DFT results

[DFT-PBE] tetragonal ordered Hf0.25Ti0.75O2 (I-42m) (remark: doubtful: the cell and its end members may not have kept one structure): energy relative to the composition-weighted average of HfO2 and TiO2 in their P42/nmc forms = -10.95 meV/atom
[DFT-HSE06] tetragonal ordered Hf0.5Ti0.5O2 (I41/a) (remark: doubtful: it includes the strain energy of another functional's geometry): energy relative to the composition-weighted average of HfO2 and TiO2 in their P42/nmc forms = -69.58 meV/atom